Simulation summary

crystal & system & method & Wiberg bond order from La to F & Wiberg bond order from La to hydroxide & lowest Wiberg bond order from La to water & highest Wiberg bond order from La to water \\
\hline
[LaF(OH)(H$_2$O)$_6$]⁺(aq) & distorted dodecahedral, singlet & ωB97M-V/SMD//B3LYP-D4 with no outer waters & 0.45 & 0.49 & 0.17 & 0.25 \\